Task: estimate the PBE+D3(BJ) result for CuPt-ordered InGaSb2 ((0001) in-plane biaxial strain of +0.75%).
Answer: computed bandgap 0.00 eV
As measured, unstrained Ga0.5In0.5Sb (alloy, F-43m) has a band gap of 0.34 eV.

Q: What does PBE+D3(BJ) give for WMoSe4 (Pmma)?
A: The V/N is 19.8 Å^3/atom.